Simulation summary

KNaAgF6 (potassium sodium silver fluoride) (C2) was studied in DFT-r2SCAN, where its formation energy equals -1.95 eV/atom. Within DFT-r2SCAN, Ca2ZrPt4Ge3 (calcium zirconium platinum germanide) (P-4m2) is found to have a formation energy of -0.92 eV/atom. Rh3Zn7 (C2/m) was studied in DFT-r2SCAN, where its formation energy equals -0.40 eV/atom. InHf4C2P (P-6m2) was studied in DFT-r2SCAN, where its formation energy equals -1.01 eV/atom. Within DFT-r2SCAN, intermetallic La3Cu2Al2 (Immm) is found to have a formation energy of -0.27 eV/atom. Within DFT-r2SCAN, intermetallic Hf4Fe5Al (P4/mmm) is found to have a formation energy of -0.14 eV/atom. TlYSe2 (P63/mmc) was studied in r²SCAN+rVV10, where its formation energy equals -1.60 eV/atom. Within r²SCAN+rVV10, Ta3PoI7 (P3m1) is found to have a formation energy of -0.50 eV/atom. VSbS3 (Pnma) was studied in r²SCAN+rVV10, where its formation energy equals -0.80 eV/atom. Within DFT-r2SCAN, HgRuS2O8 (P-1) is found to have a formation energy of -1.09 eV/atom. MgCu5 (R32) was studied in DFT-r2SCAN, where its formation energy equals 0.00 eV/atom. Cs2TlPu3O12 (cesium thallium plutonium oxide) (C2/m) was studied in r²SCAN+U, where its formation energy equals -2.25 eV/atom. Within DFT-r2SCAN, intermetallic ScPtCuSn (F-43m) is found to have a formation energy of -0.70 eV/atom. Within DFT-r2SCAN, CuBa2O2F2 (I4/mmm) is found to have a formation energy of -2.78 eV/atom. NaOs2O2Cl6 (Immm) was studied in r²SCAN+rVV10, where its formation energy equals -1.10 eV/atom. intermetallic NiPt4Ga (Cmmm) was studied in DFT-r2SCAN, where its formation energy equals -0.36 eV/atom.